First-principles data

WNbCN (space group #25) | PBEsol | volume: 10.5 Å³ per atom
TaPr2SbTe2 (space group #115), 1 + 1 superlattice | PBEsol | volume: 26.6 Å³ per atom
Zr2GeSiO8 (space group I-4) | MACE-MPA-0 (machine-learned potential) | volume: 10.6 Å³ per atom
CuAu3Sb4 (space group #10) | PBE | volume: 23.3 Å³ per atom
SnTiO4 (space group #65), 1 + 1 superlattice | RPBE | volume: 11.9 Å³ per atom
ordered AlAs0.5P0.5 (space group #123), 1 + 1 superlattice | PBE | volume: 17.5 Å³ per atom
tulameenite (CuPt2Fe) | PBE (remark: not the ground state) | volume: 14.0 Å³ per atom
ordered CdS0.5Te0.25Se0.25 (space group #115), 1 + 1 superlattice | PET-MAD-S 1.6 (machine-learned potential) | volume: 28.5 Å³ per atom
SnZnCu2Se2S2 (space group #5), 1 + 1 superlattice | PET-MAD-S 1.6 (machine-learned potential) | volume: 21.5 Å³ per atom
NbTaCN (space group #28), 2 + 2 superlattice | PET-OMat-S (machine-learned potential) | volume: 11.0 Å³ per atom
Al10WNb (space group #149), 1 + 1 superlattice | PBEsol | volume: 15.6 Å³ per atom
ordered Zr0.5Ti0.5 (space group #187), 1 + 1 superlattice | PBEsol | volume: 19.7 Å³ per atom
ZnGeAsP (space group #24), 1 + 1 superlattice | CHGNet 0.3.0 (machine-learned potential) | volume: 22.1 Å³ per atom
MnCuKS2 (space group #119) | PBEsol | volume: 19.8 Å³ per atom
ordered Hf0.5Zr0.5TiNbN3 (space group #156), 1 + 1 superlattice | AM05 | volume: 10.5 Å³ per atom
ordered MnAlSi0.5Ge0.5 (space group #129), 2 + 2 superlattice | SevenNet-0 (machine-learned potential) | volume: 14.5 Å³ per atom